DFT results

PBEsol run on KReBr₆ (potassium rhenium bromide) (R3̄), under biaxial strain of -3% in the (0001) plane finished: mean atomic volume = 30.7 Å3/atom
r²SCAN run on ScIn₂Al₂N₅ (scandium indium aluminum nitride) (R3m), ordered R3m structure with 10% unlike-atom pairs finished: formation energy from the elements = -0.97 eV/atom